DFT results

[PW6B95-D3(BJ)//ωB97X-D3(BJ)] gas-phase ligand-exchange reaction WH2Cl3 + SiH4 → WH3Cl2 + SiH3Cl (remark: not checked against measurements; a structure keeps a stray imaginary mode; strong spin-orbit coupling is left out): ΔH‡ (298 K, doublet path, vs. separated reactants) = 46.9 kJ mol⁻¹
[r2SCAN with half a core hole] a-InGaZnO (In:Ga:Zn = 2:3:1), random O atom, defect-free (remark: such values missed their lab check; a learned potential made the glass): 3-site average of the K-shell photoabsorption threshold Eth of O in a coordination environment of 1 In, 1 Ga and 1 Zn (0.25 Mb crossing, 1 eV smearing, calibrated to the experimental ZnO peak position) = 532.13 eV, site-averaged O K-edge XANES centroid (64 sites, range 528–548 eV, broadening 1 eV, aligned to the experimental ZnO peak) = 538.90 eV, lowest O K-edge XAS centroid among 64 sites (528–548 eV window, 1 eV broadening, aligned to the experimental peak of ZnO) = 538.40 eV, O K-edge absorption centroid (528–548 eV, 1 eV broadening, calibrated to the measured ZnO peak, maximum over 64 sites) = 539.53 eV, 1σ of the O K-edge XANES centroid (N = 64 sites) = 0.27 eV, O K-edge XAS centroid (528–548 eV, 1 eV broadening, calibrated to the measured ZnO peak), averaged over the 7 sites bonded to 2 Ga and 1 Zn = 539.12 eV
[r2SCAN with HSE06 band edges] Ta3N5 (tantalum(V) nitride) (Cmcm), boron substitutional on nitrogen (BN), 4c site, 4-fold coordinated by tantalum, average site–Ta distance 2.14 Å: (2+/4+) level relative to the valence band maximum = 1.90 eV, (2+/4+) level's depth below the conduction band minimum = 0.37 eV
[ωB97M-V/SMD//B3LYP-D4 with 12 explicit outer waters] the aqueous equilibrium [TeO(C2H4NO2)(OH)4]⁻ + C2H5NO2 ⇌ [TeO2(C2H4NO2)2(OH)]⁻ + 2 H2O, ligand, in any protonation state: glycinate (remark: not checked against measurements, and ωB97M-V/SMD's mean absolute error on binding constants is 2.5 log units): base-10 logarithm of the equilibrium constant at 25 °C = -7.2, ΔrG⦵(25 °C) = 41.4 kJ mol⁻¹